First-principles data

At the HSE06-D3(BJ)//r2SCAN+rVV10 level, the reaction OH* + N2H4 → NHNH2* + H2O (surface group's replacement) on hydroxylated α-Al$_{2}$O$_{3}$(0001) (15.3 bridging OH nm⁻²) (lateral cell size 1.37 nm²) (remark: the product isn't quite the equation's) shows a calculated gap of the thin slab with its surface states (after the step, with any gaseous product gone) of 4.92 eV, a highest occupied level of the slab (after the step, with any gaseous product gone, relative to vacuum) of -5.60 eV and a lowest unoccupied level of the slab (after the step, with any gaseous product gone, relative to vacuum) of -0.68 eV.

According to HSE06-D3(BJ)//r2SCAN+rVV10, the etch step H2O2(g) → H2O (near the surface, with no covalent bond to it) + O (on the site's neighbour Si and a further Si), with the surface's Si-Si and As-Si parted (the first reaction of H2O2 near the Si-Si back bond of (*Si)2(*SiH)SiH; doped with As; As in place of a subsurface Si, two bonds from the site) on Si(100)-(2×1), with one H on each dimer atom (1.18 nm² cell) (remark: a state is metallic, and so sensitive to the k-mesh; its electronic state is in doubt; its k-points omit Γ, so the gap may be too wide) has a calculated gap of the thin slab with its surface states (before the step) of 0.00 eV and a calculated gap of the thin slab with its surface states (at the transition state) of 0.05 eV.

At the HSE06-D3(BJ)//r2SCAN+rVV10 level, the etch step (*Ge)(*Si)SiH2 → the surface without it + SiH2(g) (SiH2 leaving; once the site has reacted with 1 H2) on H-terminated Si$_{0.5}$Ge$_{0.5}$(100)-(2×1) with one H per dimer atom (at the Si that starts bonded to H at 1.49, H at 1.49, Si at 2.35 and Ge at 2.39 Å, whose 2.39 Å bond breaks, whose 2.35 Å bond breaks, 1.22 nm² cell) (remark: its k-points omit Γ, so the gap may be too wide; one random arrangement of the alloy) shows a calculated gap of the thin slab with its surface states (before the step) of 2.14 eV, a highest occupied level of the slab (before the step, relative to vacuum) of -5.29 eV, a lowest unoccupied level of the slab (before the step, relative to vacuum) of -3.15 eV, a calculated gap of the thin slab with its surface states (after the step, with any gaseous product gone) of 1.01 eV, a highest occupied level of the slab (after the step, with any gaseous product gone, relative to vacuum) of -5.34 eV and a lowest unoccupied level of the slab (after the step, with any gaseous product gone, relative to vacuum) of -4.33 eV.

At the HSE06-D3(BJ)//r2SCAN+rVV10 level, the reaction O-H* + BEt3 → O-BEt2* + C2H6 (first ligand exchange) on α-cristobalite SiO2(101) with 4.9 single silanols per nm² (1.63 nm² cell) shows a calculated gap of the thin slab with its surface states (before the step) of 7.75 eV, a highest occupied level of the slab (before the step, relative to vacuum) of -9.19 eV, a lowest unoccupied level of the slab (before the step, relative to vacuum) of -1.44 eV, a calculated gap of the thin slab with its surface states (at the transition state) of 6.40 eV, a calculated gap of the thin slab with its surface states (after the step, with any gaseous product gone) of 6.38 eV and a highest occupied level of the slab (after the step, with any gaseous product gone, relative to vacuum) of -7.63 eV.

According to HSE06-D3(BJ)//r2SCAN+rVV10, the etch step COF2(g) → COF (on 1 Al and 1 N) + F (on 1 Al), with the surface's Al-N formed, and Al-N parted (COF2 breaking its C-F bond) on adsorbate-free AlN(10$\bar{1}$0) (0.93 nm² slab model) (remark: crowded by its periodic images) has a calculated gap of the thin slab with its surface states (before the step) of 3.89 eV, a highest occupied level of the slab (before the step, relative to vacuum) of -6.34 eV, a lowest unoccupied level of the slab (before the step, relative to vacuum) of -2.45 eV and a calculated gap of the thin slab with its surface states (with the products adsorbed) of 3.98 eV.